Within r2SCAN ΔSCF on r2SCAN+rVV10 geometries, a Cl atom (in Cl4Si2; bonded to Si) of the adsorbed product of the step O-H* + O-Si(SiCl3)Cl2* → (O)2Si(SiCl3)Cl* + HCl (earlier: Si2Cl6 binds at O-H and loses Cl as HCl; SiCl3 = trichlorosilyl) on surface-hydroxylated (0001) α-Al₂O₃ (areal density of bridging OH = 15.3 nm⁻²) (surface coverage 0.73 nm⁻²) (remark: not checked against measurements; the product may have lower forms) is found to have a ΔBE(Cl 2p3/2) vs. Cl bonded to Si in Si₂Cl₆(g) of -2.89 eV, a Cl 2p3/2 CLS in the initial-state approximation, relative to Cl bonded to Si in isolated Si₂Cl₆ molecules of -1.99 eV and a final-state contribution to the Cl 2p3/2 core-level shift relative to Cl bonded to Si in gas-phase Si₂Cl₆ of -0.90 eV.

Within optB86b-vdW on r2SCAN geometries, vacancy-mediated Sb diffusion in IrSi in Pnma, no. 62 (Si-substitutional, in a pair with V_Si, axes chosen so that c > a > b) (remark: the same calculation in r2SCAN missed its lab check; an upper bound) is found to have a Q at fixed vacancy concentration of 1.03 eV.